First-principles data

According to DFT-r2SCAN, Ta_Ge (7-fold site) in orthorhombic Ge2 Pt3 in Cmcm (1 in 12) has a cell length a of 3.512 Å, a lattice parameter b of 12.21 Å, a c lattice constant of 7.647 Å, an average bond length at the dopant site (7 nearest neighbors) of 2.599 Å and a per-atom volume change ΔV/V0 of 1.109 %. According to DFT-r2SCAN, Al_Si in tetragonal Nb2 Si2 Ti1 in P4/mbm (1 in 12) has a cell length a of 6.691 Å, a c lattice constant of 3.492 Å, an average bond length at the dopant site (9 nearest neighbors) of 2.646 Å and a per-atom volume change ΔV/V0 of 0.668 %. At the DFT-r2SCAN level, orthorhombic Hf2 Nb1 O8 Ti1 in Cmmm shows a cell length a of 6.700 Å, a lattice parameter b of 6.785 Å, a c lattice constant of 6.321 Å, a calculated density of 7.232 g/cm^3, an avg. NN distance rNN of 2.007 Å and a smallest interatomic separation of 1.992 Å. At the DFT-r2SCAN level, tetragonal B2 C1 Rh2 Th1 in I4/mmm shows a cell length a of 3.868 Å, a c lattice constant of 10.20 Å, a calculated density of 10.26 g/cm^3, an avg. NN distance rNN of 1.945 Å and a smallest interatomic separation of 1.516 Å. According to DFT-r2SCAN, trigonal Ca1 F6 Mn1 in P312 has a cell length a of 5.074 Å and a c lattice constant of 4.845 Å. At the DFT-r2SCAN level, Na substituting for In in delafossite CuInO2 in R-3m (1 in 7) shows a cell length a of 3.301 Å, a c lattice constant of 17.47 Å, an average bond length at the dopant site (6 nearest neighbors) of 2.348 Å and a per-atom volume change ΔV/V0 of -0.141 %. At the rVV10 level, monoclinic P2 S1 Te2 in C2/m shows a cell length a of 6.667 Å, a lattice parameter b of 3.836 Å, a c lattice constant of 9.813 Å, a calculated density of 4.744 g/cm^3, an avg. NN distance rNN of 2.699 Å and an average distance d_avg from P to the 6 nearest atoms of 2.712 Å. According to DFT-r2SCAN, orthorhombic Ba1 Pd1 Zn2 in Cmcm has a cell length a of 4.210 Å, a lattice parameter b of 11.57 Å, a c lattice constant of 7.690 Å, a calculated density of 6.641 g/cm^3, an avg. NN distance rNN of 2.716 Å and a smallest interatomic separation of 2.593 Å. At the DFT-r2SCAN level, Y4Ag in I4/mmm shows a cell length a of 3.573 Å and a c lattice constant of 23.34 Å. According to DFT-r2SCAN, orthorhombic Ba1 Pd2 Sr2 in Cmc21 has a cell length a of 4.543 Å, a lattice parameter b of 23.69 Å, a c lattice constant of 6.408 Å, a calculated density of 5.061 g/cm^3, an avg. NN distance rNN of 3.042 Å and a smallest interatomic separation of 2.883 Å. At the DFT-PBEsol level, a (110) film of Mg4In3Ga2 (about 8 Å thick (on the ordered crystal's own axes)) shows a cell length a of 5.314 Å, a lattice parameter b of 9.376 Å, an avg. NN distance rNN of 2.830 Å and a distance between the outermost atomic planes of 6.709 Å. According to DFT-r2SCAN, In_Tl in orthorhombic Ga1 O2 Tl1 in Ima2 (1 in 8) has a cell length a of 5.778 Å, a lattice parameter b of 8.070 Å, a c lattice constant of 5.357 Å, an average bond length at the dopant site (3 nearest neighbors) of 2.391 Å and a per-atom volume change ΔV/V0 of -0.552 %.